1. Cd3Zn3C2Te2 in Cmm2, orthorhombic, (001)-plane biaxial strain: +3.6%, cell clamped out of plane: PET-OMAD-S (machine-learned potential) energy relative to the unstrained cell 23.67 meV/atom, mean in-plane stress, positive in tension 4.662 GPa
2. Cs2CdPbBr6 in Fm-3m, cubic, biaxially strained by +1% in the (001) plane: PET-OMat-S (machine-learned potential) energy relative to the unstrained cell 1.032 meV/atom, mean in-plane stress, positive in tension 0.408 GPa
3. CdAs2 in I4122, tetragonal, biaxially strained by +3% in the (001) plane: DFT (PBEsol) energy relative to the unstrained cell 7.991 meV/atom, mean in-plane stress, positive in tension 1.753 GPa
4. tetragonal YOCl in P4/nmm, tetragonal, [001]–[100] shear strain: +3.38%: PET-MAD-S 1.6 (machine-learned potential) energy relative to the unstrained cell 1.999 meV/atom, shear stress 1.109 GPa
5. W in Im-3m, cubic, biaxially strained by -1% in the (001) plane: PET-OMat-S (machine-learned potential) energy relative to the unstrained cell 5.498 meV/atom, mean in-plane stress, positive in tension -5.496 GPa
6. FeSi-type OsSi in P213, cubic, biaxially strained by -2% in the (111) plane: DFT (PBE) energy relative to the unstrained cell 16.47 meV/atom, mean in-plane stress, positive in tension -9.835 GPa
7. Ta2TiC3 in P-3m1, trigonal, (11-20)-plane biaxial strain: -2.25%, cell clamped out of plane: DFT (PBE) energy relative to the unstrained cell 26.50 meV/atom, mean in-plane stress, positive in tension -18.15 GPa
8. PtPdGeSi in Pm, monoclinic, ε_[100] = +2.4%, uniaxial: PET-OMat-S (machine-learned potential) energy relative to the unstrained cell 2.763 meV/atom, uniaxial stress, positive in tension 2.221 GPa